| formula | system | theory | remark | optical charge-transition level (-1 → 0) above E$_{V}$ of m-ZrO$_{2}$ [eV] | relaxation energy after the vertical transition from charge -1 to 0 [eV] | ΔQ (0/-1) [amu^½ Å] |
|---|---|---|---|---|---|---|
| O vacancy near the interface of m-ZrO$_{2}$(001) on a-SiO$_{2}$ | 0.6 Å from interface 2 in a-SiO$_{2}$, coordinated by 1 Si and 1 Zr | HSE06 | one site in one model; this method missed its lab check | 3.90 | 1.05 | 3.3 |